| compound | space group | system | method | remark | harm. freq. [1/cm] |
|---|---|---|---|---|---|
| monoclinic InGaZnO₄ | P2/m, no. 10 | Li_Zn–Si_Ga center, Ga and Zn ordered in rows, charge 0, C1 symmetry, local vibrational mode: the 2nd highest of 4 | HSE06 at r²SCAN's lattice | its lab check passed, but had no case like this | 882 |